Calculated properties

Formula  System  Functional  Remark  Result
a-InGaZnO4 model prepared by cooling at 270 K/ps  O atom (bonded to 1 In, 1 Ga and 2 Zn; 3.67 Å from the defect) at interstitial H (charge +1; as a hydroxyl; nearest metals Zn at 2.4 Å, In at 2.6 Å, Ga at 2.6 Å, In at 2.8 Å and In at 2.9 Å)  r2SCAN  not checked against measurements; a learned potential made the glass; without the cell's charged background, about 0.2 eV higher per unit of positive charge; with the core hole its sign may differ  initial-state contribution to the O 1s binding energy shift from the average over O atoms in the defect-free film 0.26 eV; initial-state chemical shift of the O 1s XPS binding energy from the same atom's defect-free value -0.01 eV
bare NiAl(110)  Cl atom (in Cl2HSi; bonded to Si; one of 2 alike) of reacted SiHCl3 (split into Cl2HSi (on Ni) and Cl (on Al and Ni)), coverage 1.08 per nm²  r2SCAN ΔSCF on r2SCAN+rVV10 geometries  its lab check passed, but had no case like this; other products may be lower  Cl 2p3/2 core-level binding energy (CLBE, Fermi-level reference, aligned to one measured peak) 199.13 eV